{"compound": "N4 Ru1 Ti1 W2", "space_group": "Pmm2", "method": "r²SCAN", "density [g/cc]": 11.51, "average nearest-neighbor distance ⟨dNN⟩ [Å]": 2.117, "lattice parameter a [Å]": 2.777, "b [Å]": 2.858, "lattice constant c [Å]": 10.41, "average Ru-site bond length (6 nearest neighbors) [Å]": 2.279}
{"compound": "Au2 Nb1", "space_group": "I4/mmm", "method": "r²SCAN", "density [g/cc]": 15.43, "average nearest-neighbor distance ⟨dNN⟩ [Å]": 2.837, "lattice parameter a [Å]": 3.446, "lattice constant c [Å]": 8.823, "average Nb-site bond length (10 nearest neighbors) [Å]": 2.869}
{"compound": "In1 O6 Sb1 Sr2", "space_group": "C2/m", "method": "HSE06", "density [g/cc]": 6.325, "average nearest-neighbor distance ⟨dNN⟩ [Å]": 2.098, "lattice parameter a [Å]": 9.888, "b [Å]": 5.725, "lattice constant c [Å]": 5.772, "angle between the a and c axes of the conventional cell [degrees]": 125.3, "expt.": "In1 O6 Sb1 Sr2 (cubic, Fm-3m): density = 6.34 g/cm³"}
{"compound": "Bi1 Cd1 Eu1 K2 Sb1", "space_group": "I212121", "method": "PBEsol", "density [g/cc]": 5.250, "average nearest-neighbor distance ⟨dNN⟩ [Å]": 3.271, "lattice parameter a [Å]": 7.086, "b [Å]": 7.091, "lattice constant c [Å]": 16.95, "average Eu-site bond length (12 nearest neighbors) [Å]": 3.520}
{"compound": "Ir1 P1 Se1", "space_group": "Pmn21", "method": "r²SCAN", "density [g/cc]": 9.782, "average nearest-neighbor distance ⟨dNN⟩ [Å]": 2.346, "lattice parameter a [Å]": 3.692, "b [Å]": 4.767, "lattice constant c [Å]": 5.828, "average Se-site bond length (4 nearest neighbors) [Å]": 2.473, "expt.": "Ir1 P1 Se1 (pyrite type, P213): density = 10.3 g/cm³ (298 K, ordered, X-ray density)"}
{"compound": "Sr1 Y1 Zn1", "space_group": "I4/mmm", "method": "r²SCAN", "density [g/cc]": 4.160, "average nearest-neighbor distance ⟨dNN⟩ [Å]": 3.087, "lattice parameter a [Å]": 4.964, "lattice constant c [Å]": 15.68, "average Zn-site bond length (10 nearest neighbors) [Å]": 3.351}
{"compound": "Ba1 Bi1 Cu1", "space_group": "P-6m2", "method": "r²SCAN", "density [g/cc]": 7.334, "average nearest-neighbor distance ⟨dNN⟩ [Å]": 3.017, "lattice parameter a [Å]": 4.683, "lattice constant c [Å]": 4.885, "average Bi-site bond length (3 nearest neighbors) [Å]": 2.704}
{"compound": "Hg4 S2 Se1 Te1", "space_group": "P3m1", "method": "r²SCAN", "density [g/cc]": 7.638, "average nearest-neighbor distance ⟨dNN⟩ [Å]": 2.624, "lattice parameter a [Å]": 4.346, "lattice constant c [Å]": 14.26, "average Hg-site bond length (4 nearest neighbors) [Å]": 2.670}
{"compound": "B1 Ba1 O3", "space_group": "P1", "method": "PBEsol", "density [g/cc]": 4.209, "average nearest-neighbor distance ⟨dNN⟩ [Å]": 1.622, "lattice parameter a [Å]": 3.913, "b [Å]": 5.353, "lattice constant c [Å]": 7.947, "mean radius of the first coordination shell around the oxygen site [Å]": 1.396}
{"compound": "Ba1 Fe2 Sb2", "space_group": "I4/mmm", "method": "PBEsol", "remark": "not the ground state", "density [g/cc]": 7.210, "average nearest-neighbor distance ⟨dNN⟩ [Å]": 2.739, "lattice parameter a [Å]": 4.382, "lattice constant c [Å]": 11.81, "average Fe-site bond length (4 nearest neighbors) [Å]": 2.545}
{"compound": "Ba2 I1 O6 Tl1", "space_group": "R-3", "method": "r²SCAN", "density [g/cc]": 6.798, "average nearest-neighbor distance ⟨dNN⟩ [Å]": 2.131, "lattice parameter a [Å]": 6.377, "lattice constant c [Å]": 14.61, "average Ba-site bond length (6 nearest neighbors) [Å]": 2.810}
{"compound": "B6 Hf1 Sc2", "space_group": "P6/mmm", "method": "r²SCAN", "density [g/cc]": 6.167, "average nearest-neighbor distance ⟨dNN⟩ [Å]": 2.047, "lattice parameter a [Å]": 5.444, "lattice constant c [Å]": 3.497, "average Sc-site bond length (12 nearest neighbors) [Å]": 2.521}